formula & space group & case & method & remark & result \\
\hline
an isolated pair of neutral Al and Cd atoms & - & lowest electronic state found, head-on collision, by centre-of-mass energy & scalar-relativistic Hartree-Fock & not checked against measurements & minimum approach distance at an energy of 1000 eV 0.529 Å; minimum approach distance at an energy of 3000 eV 0.3578 Å \\
alpha-quartz SiO2 & P3221 & interstitial Si, net spin 0 μB at charge +4 and 1 μB at charge +3, in a metastable form at charge +4 & r2SCAN & a lower electronic state was found; one charge is never the lowest (negative U); an unsure charge correction; other motions may carry the capture; the carrier moves to other atoms on the way, and a lower barrier may exist; one vibration describes it poorly; such barriers missed their lab check, and real ones can be far lower & Marcus barrier for conduction-band electron capture by the +4 charge state 1.14 eV \\
the reaction Ru(C6H6)(chd)* → Ru(cyclo[CH2CHCHCHCHCH])(C6H6)* + H* on Ru(0001) precovered with 7.5 H per nm² & - & 1.59 nm² cell, chd: 1,3-cyclohexadiene & r²SCAN+rVV10//rev-vdW-DF2 & the same calculation in rev-vdW-DF2 missed its lab check on clean surfaces' barriers; any barrier to entering the layer is left out & transition-state energy relative to the gas-phase reactant -0.63 eV \\
Si3≡C• dangling bond near the Al$_{2}$O$_{3}$/4H-SiC(0001) interface & - & 1.0 Å into the 4H-SiC from interface 2, the C face, (000-1), of 4H-SiC against Al2O3, total charge +1, reaction: among the atoms of C-H + H on an anion, a step that breaks C-H, O-Al and O-H and forms C-H, O-H and Al-O & r2SCAN & one path at one site in one model; a more direct path may be much lower; not checked against measurements & energy of the transition state relative to the neutral dangling bond alone, H2 in the gas and a hole at the valence edge of 4H-SiC -0.69 eV \\
sphalerite zinc telluride & - & Co at an interstitial site (Co$_{\mathrm{i}}$) & r²SCAN+rVV10 with HSE06 band edges & a lower state may be missing; spin-orbit coupling matters here, and is left out; less sure for a partly filled d or f shell & E(+/0) - E$_{VBM}$ 1.79 eV; donor ionization energy (+/0) 0.54 eV \\
amorphous InGaZnO$_{4}$ quenched at 270 K/ps & - & O atom (neighbours Zn at 1.93 Å (which has 4 O), Zn at 2.04 Å (4 O), Zn at 2.10 Å (3 O), In at 2.14 Å (5 O); 2.95 Å from the defect) at an O vacancy holding two H (charge 0; as two H on metals; the missing O was bonded to 3 Zn; nearest metals Zn at 1.6 Å, Zn at 2.1 Å, Zn at 2.3 Å, Zn at 3.1 Å and In at 3.7 Å) & LAK on r²SCAN geometries & such values missed their lab check; a learned potential made the glass; the sign means little, as η is near 1 & ¹⁷O quadrupolar coupling constant C_Q -0.74 MHz; EFG asymmetry parameter η 0.89 \\
the gas-phase ion-pair formation e⁻ + GaH(OMe)2 → GaH(OMe)⁺ + OCH3⁻ + e⁻ & - & - & CCSD(T)//ωB97X-D3(BJ) & not checked against measurements & 0 K thermochemical threshold energy 9.53 eV \\
Σ5 (210)[001] symmetric tilt grain boundary in L12 Al3Sc & - & - & r2SCAN & - & closest Al-Al approach 2.56 Å; shortest Al-Sc contact 2.85 Å; closest Sc-Sc approach 4.00 Å \\
reaction CuO(hfac)* → Cu(hfac)* + O* on Cu(111) & - & hfac: hexafluoroacetylacetonate & RPBE//rev-vdW-DF2 & this method puts whole depositions too far uphill & Δ$_{r}$E for separately adsorbed species -0.08 eV \\
Si(100) (bare, buckled dimers, p(2×2)) vs. HfO$_{2}$ (amorphous, 6.7 OH nm⁻²) & - & initial uptake of BCl3 with no inhibitor, P$_{prec}$ = 10 Pa & transition-state theory on HSE06-D3(BJ)//r²SCAN+rVV10 (no better than guessing on published processes) & r2SCAN+rVV10 missed its lab check on sticking probabilities; first steps on ideal surfaces, not a film's selectivity; one patch of a glass that a learned potential made; this approach missed its lab check on selectivity; uptake on HfO2 may be too high; uptake on bare Si may be too high & log10 uptake rate ratio (bare Si to HfO$_{2}$) at 400 °C 0.0; log10 uptake rate ratio (bare Si to HfO$_{2}$) at 500 °C -0.9 \\
beta-gallium oxide & - & Ga vacancy defect (VGa), charge +1, spin 1, on the Ga site with 4 O at a mean 1.84 Å, about C1 symmetry, nucleus: Ga with 6 O at 1.91 to 2.08 Å, 1.99 Å from the atom with the most spin & PBEsol on HSE06 geometries & a lower, rearranged state exists; the state is in doubt & nuclear quadrupole coupling constant (NQCC) of gallium-69 10.3 MHz; local spin population from Voronoi analysis -0.006 electrons \\
formation of NH$_{2}$* and HCl* from NH$_{3}$* and Cl* on the Si-terminated (011) facet of MnP-type RhSi (b < a < c setting) & - & - & harmonic transition-state theory on r²SCAN+rVV10//rev-vdW-DF2 & the same calculation in rev-vdW-DF2 missed its lab check on barriers; a lower minimum lies just before the saddle & log10 of the forward rate coefficient in s⁻¹ per surface site at 200 °C, for unit coverages of the reactants 0.3; log10 of the forward rate coefficient in s⁻¹ per surface site at 300 °C, for unit coverages of the reactants 2.7; log10 of the forward rate coefficient in s⁻¹ per surface site at 400 °C, for unit coverages of the reactants 4.4 \\
calcium- and zirconium-codoped wurtzite AlN, with 16.7% and 16.7% of cation sites occupied, respectively & - & (0001) layer biaxially strained by -1%, one Al$_{32}$Ca$_{8}$Zr$_{8}$N$_{48}$ quasirandom cell, no configurational averaging & PBEsol & not checked against measurements & a lattice parameter 3.277 Å; cell length c 5.194 Å \\
Ar + Cd system (two neutral atoms in free space) & - & lowest electronic state found, classical scattering, repulsive part of the potential, vs. center-of-mass energy & scalar-relativistic ωB97M-V & not checked against measurements & momentum-transfer cross section at 100 eV 4.26 Å²; momentum-transfer cross section at 300 eV 2.52 Å²; momentum-transfer cross section at 1000 eV 1.34 Å² \\
hydroxylated monoclinic HfO$_{2}$(-111) surface (2.3 terminal OH/nm², 2.3 bridging OH/nm²) & - & surface Hf atom (bonded to 6 O, and to O of the adsorbate; 1.7 Å below the adsorbate-free surface's top heavy atom) beside adsorbed atomic O, adsorbed at a surface density of 0.76 × 10¹⁴ per cm² & HSE06 ΔSCF on r²SCAN+rVV10 geometries & its lab check passed, but had no case like this; less sure for a transition metal in a compound & Hf 4f7/2 binding energy shift relative to the substrate peak 0.08 eV \\
single adatom of Ru on the W(110) substrate capped with one pseudomorphic Ta layer & - & - & PBEsol & the same calculation in r2SCAN+rVV10 missed its lab check on metal adatoms; the added element's arrangement is assumed & atomic adsorption energy with respect to the isolated atom (negative means binding) -7.471 eV \\
titanium-doped HfO$_{2}$ in the polar Pca2_1 phase, Ti on 6.25% of cation sites & - & (001) film, -1% biaxial strain, Hf$_{30}$Ti$_{2}$O$_{64}$ SQS cell, homogeneous polarization switching via Pbcm with O crossing the cation planes & PBEsol & not checked against measurements & energy barrier to polarisation reversal, ΔE$_{b}$ 148.4 meV per formula unit; reaction energy of polarization switching, E$_{final}$ − E$_{initial}$, without dopant rearrangement 0.1 meV per formula unit; P$_{s}$ along c (ΔP/2) 67.1 μC cm⁻² \\
gas-phase electron-impact dissociative ionization e + BCl$_{3}$(AsH$_{3}$) → BCl$_{2}$(AsH$_{3}$)⁺ + Cl + 2e & - & - & PBE0-D3(BJ)//ωB97X-D3(BJ) & not checked against measurements & 0 K thermochemical threshold energy 10.59 eV \\
one Sn atom on free-standing monolayer InSe with one Se vacancy in the upper face & - & - & r²SCAN+rVV10 & this method missed its lab check & E$_{sheet}$ + E$_{free}$ atom − E$_{sheet}$+atom at the most stable site 3.02 eV; saddle-point energy for permeation relative to the free atom -0.21 eV; energy relative to bulk Sn at its deepest site 0.37 eV; saddle-point energy for Sn permeation through the sheet, relative to bulk Sn 3.18 eV; energy relative to an adatom on the pristine sheet at its deepest site -1.79 eV; relative energy of the pass-through transition state (zero: adatom on pristine sheet) 1.02 eV \\
Mo(110)-(2×1) with 0.5 ML of O in threefold hollow sites & - & Cl atom (in Cl3MoO; bonded to Mo, and to Mo of the surface; one of 2 alike) of reacted MoOCl4 (split into Cl3MoO (on Mo and O) and Cl (on Mo)), adsorbed at a surface density of 0.89 × 10¹⁴ per cm² & r²SCAN on r²SCAN+rVV10 geometries & other products may be lower & Bader atomic charge q(Cl) in the electronic ground state -0.55 e; final-state Bader charge of Cl, including the core-hole charge -0.02 e; number of electrons gained by the adsorbate on core-hole formation from Bader analysis, which overestimates the charge transfer 0.67; initial-state ΔBE(Cl 2p3/2) range across like atoms (max − min) 0.08 eV \\
hydroxylated α-Al$_{2}$O$_{3}$(0001) termination with 15.3 μ-OH/nm² & - & surface O atom (bonded to Al, and to Si of the adsorbate; accepting an H bond from O; 0.3 Å above the adsorbate-free surface's top heavy atom) beside the adsorbed product of the step O-H* + SiCl4 → O-SiCl3* + HCl, adsorbed at a surface density of 0.73 × 10¹⁴ per cm² & PBEsol ΔSCF on r²SCAN+rVV10 geometries & its lab check passed, but had no case like this; the product may have lower forms & BE(O 1s) relative to E$_{vac}$ of the surface prior to adsorption (single-line experimental calibration) 535.58 eV; O 1s binding energy shift relative to the substrate peak 1.24 eV \\
K + Ca system (two neutral atoms in free space) & - & pair energy minus the sum of the isolated-atom energies, lowest state found & scalar-relativistic MP2 & not checked against measurements & pair interaction energy at an interatomic distance of 3 Å 0.782 eV; pair interaction energy at an interatomic distance of 3.25 Å 0.415 eV; pair interaction energy at an interatomic distance of 3.5 Å 0.198 eV; pair interaction energy at an interatomic distance of 3.75 Å 0.086 eV \\
NH$_{2}$O⁻-induced splitting of Si(OH)$_{3}$-OSiH$_{3}$ (SiO$_{2}$ model cluster) at its Si–O bond under aqueous conditions & - & extra explicit waters: 3, etchant: 1 M, mechanism: associative & LC-ωPBE-D3(BJ)/SMD//B3LYP-D4 & this method missed its lab check; the change with temperature is unreliable & log10 k (Eyring, per bond, k in s⁻¹, 80 °C, 1 M etchant) 3.4 \\
bare α-MoO3(010) & - & ligand transfer O* + SF4 → O-SF3* + F*, which hands F to a top Mo atom (originally bonded to 6 O), 1.29 nm² cell & r²SCAN+rVV10 & the slab may be too thin & F-Mo distance of the newly formed bond in the product 1.96 Å; S-O distance of the newly formed bond in the product 1.88 Å \\
gaseous Ni(vtms)(CO)2 & - & name: dicarbonyl(vinyltrimethylsilane)nickel & PBE0-D3(BJ)//ωB97X-D3(BJ) & not checked against measurements & electron affinity (vertical) 0.34 eV; adiabatic EA 0.60 eV; vertical electron detachment energy of the anion 0.91 eV \\
O vacancy with added H near the amorphous Al$_{2}$O$_{3}$/amorphous InGa$_{3}$Zn$_{2}$O$_{8}$ interface & - & 0.8 Å from interface 2 on the amorphous InGa$_{3}$Zn$_{2}$O$_{8}$ side & HSE06 & one site in one model; a lower structure may be missing; the passivant doesn't stay bonded at the defect; includes a wider rearrangement of the stack; not checked against measurements & energy required to remove the H atom to a free neutral atom at fixed defect charge +2 0.64 eV; E$_{bind}$ of H (isolated-atom reference, positive = stable against loss of the atom), E$_{F}$ at the amorphous InGa$_{3}$Zn$_{2}$O$_{8}$ VBM 5.56 eV; binding energy of H relative to a free H atom (positive if bound), Fermi level at midgap of amorphous InGa$_{3}$Zn$_{2}$O$_{8}$ 4.13 eV; hydrogen binding energy (positive when bound, relative to the free atom) for E$_{F}$ at the bottom of the conduction band of amorphous InGa$_{3}$Zn$_{2}$O$_{8}$ 2.70 eV \\
amorphous In-Ga-Zn-O (In:Ga:Zn = 3:1:2) & - & O atom (bonded to 3 In; 3.98 Å from the defect) at interstitial H (charge -1; as a hydroxyl; nearest metals In at 2.7 Å, In at 2.8 Å, In at 2.8 Å, Ga at 2.9 Å and Zn at 3.3 Å) & HSE06 on r²SCAN geometries & such values missed their lab check; a learned potential made the glass; it may ionize in a larger cell; metals trap two of the electrons, and in HSE06 such forms are almost never as stable as charge +1 & ¹⁷O quadrupolar coupling constant C_Q 4.70 MHz \\
short-circuited MIM structure (insulator: wurtzite AlN(0001), electrodes: MoSi$_{2}$(110)) & - & 8 cation planes thick, tetragonal MoSi2 strained to fit the film, abrupt single-domain model & RPBE on r²SCAN+rVV10 geometries & the same calculation in r2SCAN+rVV10 missed its lab check; an electrode reconstructed; includes any change in the interface's bonding & n-type SBH difference between polarization states (away from minus toward the electrode) 0.05 eV \\
otherwise H-terminated Si(001)-(2×1) & - & reaction P(SiH3)3(g) → P(SiH3)2* + SiH3* (dissociative adsorption) at the two atoms of one dimer (bare Si and bare Si), 2.36 nm² surface cell & HSE06-D3(BJ)//r²SCAN+rVV10 with a ωB97M-V cluster correction & r2SCAN+rVV10 missed its lab check on barriers & activation energy from the adsorbed state 0.47 eV; apparent activation energy (TS relative to the separated reactants) -1.14 eV; reverse activation energy 1.73 eV \\
otherwise adsorbate-free InP(001) in the 2×4 mixed-dimer structure & - & reaction AsH2C(CH3)3(g) + CH3* → AsHC(CH3)3* + CH4(g) (exchange with a surface group; the molecule's H atom bonds to the surface group's C atom, and the rest of the molecule stays on the surface) at a surface In atom, neighbouring P site occupied by H, cell area 2.77 nm² & rev-vdW-DF2//r²SCAN+rVV10 & not checked against measurements & adsorption energy before reaction (negative if bound) -0.72 eV; overall reaction energy, from separated reactants to separated products -1.18 eV; energy change from separated reactants to products still adsorbed on the surface -1.28 eV; energy cost of desorbing the gaseous product from the surface 0.10 eV \\
strontium- and titanium-codoped wurtzite AlN, with 25% and 25% of cation sites occupied, respectively & - & fully relaxed Al$_{24}$Sr$_{12}$Ti$_{12}$N$_{48}$ supercell, one special quasi-random structure & r²SCAN+rVV10 & - & ε$_{11}$^S (static, ⊥ c) 12.14; static dielectric constant along c at fixed strain 14.76 \\
Si$_{2}$N$_{2}$O-covered Si(001) & - & Si atom (bonded to 2 O at 1.58 to 1.59 Å and 2 N at 1.68 to 1.69 Å; 4.1 Å into the amorphous Si2N2O from the interface) in a stack & HSE06 & one small model of the interface & ground-state intrinsic atomic orbital charge q$_{IAO}$ of Si 1.66 e \\